First-principles data

Q: What does PBEsol give for MgAl2GeO6 (C2/c)?
A: The E_form is -2.5 eV/atom.

Task: estimate the r2SCAN+D3(BJ) result for the (10-10) surface of ScNb2B6 (P6/mmm) (4.6 Å thick).
Answer: electronic density of states near the Fermi level (within about 0.2 eV) 0.444 states/eV per atom

Task: estimate the PET-OMat-S (machine-learned potential) result for the (10-10) surface of VMoSi (P-62m) (5.7 Å thick).
Answer: surface formation energy 2.4 J/m2

Q: What does HSE06 give for the (110) surface of Y4HfN5 (I4/m) (21.3 Å thick) (remark: doubtful: it includes the strain energy of another functional's geometry)?
A: The surface formation energy is 1.8 J/m2.

Task: estimate the PBEsol result for BaSrZn4AlSn3 (I212121).
Answer: E_form -0.4 eV/atom

Task: estimate the MVS result for ordered Hf2Se0.5S0.5 (P-6m2).
Answer: electronic density of states near the Fermi level (within about 0.4 eV) 0.411 states/eV per atom

Q: What does HSE06 give for Cd incorporated on the Mg sublattice (Cd_Mg) (6-fold site) in majindeite (Mg2Mo3O8) (1 out of 4) (remark: doubtful: a label or description may not fit the structure that was computed)?
A: The calculated largest energy gap near the Fermi level is 1.808 eV and the calculated E_gap (HOMO-LUMO) is 1.808 eV.

Q: What does r2SCAN give for Ca2Ru3O8 (C2/m)?
A: The magnetization M is 0.3 μB per atom.

Task: estimate the HSE06 result for Ni substituting for Au in Mg4La2PdAu (Amm2) (1 in 4) (remark: doubtful: it includes the strain energy of another functional's geometry).
Answer: substitutional energy 1.1 eV

Task: estimate the PBEsol result for SnGe3STe3 (Pm).
Answer: mean separation ⟨d⟩ between tellurium and its 6 closest neighbors 2.994 Å

Q: What does r2SCAN+D3(BJ) give for In6TeS2Se3 (P3m1)?
A: The E_form is -0.6 eV/atom.

Q: What does PBEsol give for the (100) surface of beta-TiCu4 (4.5 Å thick)?
A: The electronic density of states near the Fermi level (within about 0.4 eV) is 0.632 states/eV per atom.